Simulation summary

Within PBE0-D3(BJ), the gas-phase reaction SiHMe(OEt)2 + HF → SiHMeF(OEt) + EtOH is found to have a magnitude of the transition state's imaginary frequency of 472 cm-1, a F-H distance in the transition state (breaking bond) of 1.277 Å, a Si-O distance in the transition state (breaking bond) of 1.808 Å, a O-H distance in the transition state (forming bond) of 1.090 Å and a Si-F distance in the transition state (forming bond) of 2.023 Å.

orthorhombic ZrBi in Cmcm, orthorhombic (r2SCAN-optimized geometry with lattice parameters a < b < c) was studied in DFT-r2SCAN, where its mean Fermi velocity equals 2.79 ×10⁵ m/s.

Within scalar-relativistic ωB97M-V, an isolated system of one neutral hydrogen atom and one neutral cesium atom (lowest state found, referenced to the free atoms) (remark: not checked against measurements) is found to have an interaction energy (2 Å apart) of -1.405 eV.

the gas-phase dissociative ionization e⁻ + TeO2Br2 → TeO2Br⁺ (rearranged) + Br + 2 e⁻ was studied in CCSD(T)//ωB97X-D3(BJ) (remark: not checked against measurements), where its thermochemical threshold energy at 0 K equals 11.25 eV.

layered hexagonal phase of Al0.67Sc0.33N with a boron cation fraction of 8.33%, constrained to stay flat (film constrained in plane to the (0001) net of the wurtzite phase, equibiaxial strain -1%, alloy modeled by one Al28Sc16B4N48 SQS) was studied in DFT-PBEsol (remark: the same calculation in HSE06 missed its lab check), where its theoretical band gap (counting any defect levels) equals 1.55 eV.

Within transition-state theory on rev-vdW-DF2//r2SCAN+rVV10, the reaction [C3H8N]* + HfCp(NMe2)3 → NMe2* + [C3H8N]Hf(C5H5)(NMe2)2* (HfCp(NMe2)3 = (cyclopentadienyl)tris(dimethylamido)hafnium) at a full inhibitor layer of trimethylamine (bound by NMe3 → C3H8N* + ½ H2; 3.4 per nm²) on bare W(110) (1.48 nm² cell, gas at 10 Pa) (remark: not checked against measurements; from a constrained structure, not a true saddle; the final products' energy is unknown; with estimated vibrations) is found to have a log10 of the net rate per site in s⁻¹, ignoring competing reactions (150 °C) of -39.3, a log10 of the net rate per site in s⁻¹, ignoring competing reactions (250 °C) of -33.2 and a log10 of the net rate per site in s⁻¹, ignoring competing reactions (350 °C) of -29.0.

[Ni(C2H3O2)(OH)(H2O)4] (solvent: water) (octahedral, triplet, ligand bound by 1 carboxyl O; ligand, in any protonation state: acetate) was studied in ωB97M-V/SMD//B3LYP-D4 with no outer waters, where its intrinsic atomic orbital charge on Ni equals 1.38 e, its intrinsic atomic orbital charge on the acetate ligand equals -0.77 e, its intrinsic atomic orbital charge on the hydroxide ligand equals -0.81 e, its mean intrinsic atomic orbital charge per water ligand equals 0.05 e, its intrinsic atomic orbital charge on the most positive H equals 0.428 e and its spin population on Ni equals 1.77.

The (5,3) triple Shockley-type stacking fault on the (0001) plane of hexagonal carborundum in P6_3mc, hexagonal (4H polytype, Zhdanov notation read towards the Si face) was studied in HSE06 on r2SCAN geometries, where its step in an electron's potential energy across the fault (going towards the cation face) equals -0.260 eV.

Within DFT-r2SCAN, a Si dangling bond (backed by two Si and one O) near the interface of HfO2/SiO2 on Si(001) (0.6 Å into the Si from interface 1, the upper (001) face of Si against SiO2) (remark: one site in one model; shallow levels aren't counted) is found to have a stable charge with the Fermi level at the VBM of Si of 1 e and a stable charge with the Fermi level at the CBM of Si of 0.00 e.

Within r2SCAN+rVV10, the reaction O-H* + AlMe2(OiPr) → O-AlMe(OiPr)* + CH4 (first ligand exchange) on hydroxylated monoclinic HfO2(-111), with 2.3 terminal OH and 2.3 bridging OH per nm² (1.31 nm² cell) is found to have a H-C distance at the transition state (a bond that the reaction forms) of 1.51 Å, a Al-O distance at the transition state (a bond that the reaction forms) of 1.91 Å, a O-H distance at the transition state (a bond that the reaction breaks) of 1.13 Å, a Al-C distance at the transition state (a bond that the reaction breaks) of 2.21 Å and a lower bound on the transition state's imaginary frequency of 969 cm-1.

V_{N} in cubic boron nitride in F-43m, cubic (lowest-energy structure taken separately for each charge) was studied in DFT-HSE06 (remark: not checked against measurements), where its transition level above valence band (0/-1) equals 4.68 eV, its pressure coefficient of the transition level's height above the valence band (0/-1) equals 1 meV/GPa and its pressure coefficient of the transition level's depth below the conduction band (0/-1) equals 2 meV/GPa.

the Co-doped Σ3 (111)[1-10] coherent twin grain boundary of fcc Cu (solute in place of Cu, solute density per area 6.02 nm⁻²) was studied in r2SCAN + Landauer transport (remark: this method missed its lab check on pure metals' clean boundaries; the solute hardly binds there; the solute's site lies off the boundary plane; the functionals differ widely on the added resistance; what a magnetic solute adds depends strongly on the functional; may not be converged), where its specific resistance of one spin channel alone (spin up) equals 0.0717 fΩ m² and its specific resistance of one spin channel alone (spin down) equals 0.322 fΩ m².